DFT results

Nb on the Zr site adjacent to Sc on the Zr site in monoclinic zirconium dioxide [P2$_1$/c, No. 14] (charge +1, spin 1/2, about C1 symmetry) was studied in PBEsol on HSE06 geometries (remark: a lower, rearranged state exists), where its total niobium spin population equals 0.00 electrons, its total oxygen spin population equals 1.05 electrons, its total scandium spin population equals -0.01 electrons and its total zirconium spin population equals -0.04 electrons.